Computed values

According to r²SCAN+rVV10, a (331) slab of K2Te in Fm-3m, no. 225 (outermost layer K, subsurface Te) has a surface energy σ of 0.27 J/m2. At the r²SCAN+rVV10 with HSE06 band edges level, Li on Sr's site in Sr3TeS2 in Immm (site 2a at 0 0 0, in the growth that favours it most) (remark: further charges may be stable) shows a charge-state 0 formation energy (EF at the VB maximum) of 1.26 eV and a charge-state -1 formation energy (EF at the VB maximum) of 1.60 eV. At the r²SCAN+U level, the (131) surface of LiLa4NiO8 in Cmmm (ending in half a plane of O over 2 La) shows an energy of occupied surface states above the valence band maximum of 0.20 eV, a lowest empty surface level below the bottom of the conduction band of 0.17 eV and a mean of the two principal surface stresses (tension positive) of 0.3 N/m. At the r²SCAN+rVV10 with HSE06 band edges level, a Se self-interstitial (Se_{i}) in Sb2TeSe2 in R3m, no. 160 (at the allowed chemical potentials that minimize its formation energy) shows a formation energy with the Fermi level at midgap of 1.53 eV. According to r²SCAN, a (1-10) slab of ZrNa2Ge2O7 in P-1, no. 2 (outermost layer O, subsurface O, from the bulk band edges) has an ionization potential (IP) of 6.44 eV. According to r²SCAN+rVV10 with HSE06 band edges, a H self-interstitial (H_{i}) in CsOH·3H2O in P2_1/c, no. 14 (at the allowed chemical potentials that minimize its formation energy) has a formation energy with the Fermi level at midgap of 0.44 eV. According to HSE, the (010) surface of KNdW2O8 in C2/m (ending in Nd over 2 O and W, from the bulk band edges) (remark: 4f levels left out) has a conduction band minimum below the vacuum level of 0.93 eV. At the r²SCAN+U level, a (11-20) slab of 2H delafossite CoAgO2 (outermost layer CoAgO2, subsurface CoAgO2) shows a vertical relaxation of surface silver (negative towards the centre of the slab) of 0.01 Å, a vertical relaxation of surface oxygen (negative towards the centre of the slab) of -0.04 Å and a vertical relaxation of surface cobalt (negative towards the centre of the slab) of -0.17 Å. According to RPA+ on HSE06's orbitals, interstitial Mg diffusion in Al2O3 (corundum, q=+2) (remark: this method missed its lab check) has a 3D migration barrier of 2.87 eV. At the r²SCAN with HSE06 band edges level, a vacant O site (Va_{O}) in Mo4BiCs5O16 in C2/c, no. 15 (Wyck. 8f, x/a = 0.0, y/b = 0.08, z/c = 0.58) (remark: further charges may be stable) shows an ε(2+/+) − Ev of 3.03 eV, an Ec − ε(2+/+) of 1.84 eV, an ε(+/0) − Ev of 3.48 eV and an Ec − ε(+/0) of 1.39 eV. At the r²SCAN+rVV10 level, a (10-11) slab of Ca2BaTe3 in P-3m1, no. 164 (outermost layer half a plane of Ba, subsurface Te) shows a surface energy σ of 0.59 J/m2. According to r²SCAN+rVV10 with HSE06 band edges, Br on the Cl site (Br_{Cl}) in C14H14Cl2N4Zn in P2_1, no. 4 (2a site at x = 0.39, y = 0.02, z = 0.13, in equilibrium with the competing phases the host would decompose into) has a formation energy with the Fermi level at midgap of 0.17 eV. According to r²SCAN, a (20-1) slab of FeNi2Se4 in C2/m, no. 12 (outermost layer Se, subsurface Ni) has a work function Φ of 5.29 eV. According to r²SCAN with HSE06 band edges, Li on the Sr site (Li_{Sr}) in SrLi2GeS4 in I-42m, no. 121 (at the allowed chemical potentials that minimize its formation energy) has a formation energy with the Fermi level at midgap of 0.36 eV. At the r²SCAN level, a (130) slab of Sc4SiS2 in Cmcm, no. 63 (outermost layer ScSi, subsurface 2 Sc) shows a work function Φ of 3.43 eV. At the r²SCAN level, a (001) slab of Ir3Co in C2/m, no. 12 (outermost layer Ir, subsurface Ir and Ir) shows a work function Φ of 5.14 eV.